DFT results

formula & symmetry & system & method & remark & maximum zone-center phonon frequency (no LO-TO splitting) [cm-1] \\
\hline
As2 K1 Rb1 Zn2 & P-3m1, No. 164 & - & LDA & without LO-TO splitting & 259 \\
Al3 As2 Ga2 P3 & Imm2, No. 44 & - & PBEsol & without LO-TO splitting & 427 \\
GaAl3As2Sb2 & P3m1 & +2.25% shear strain between [0001] and [11-20] & r2SCAN & without LO-TO splitting & 364 \\
Ca6 O8 Sn1 & Fm-3m, No. 225 & - & PBEsol & without LO-TO splitting & 522 \\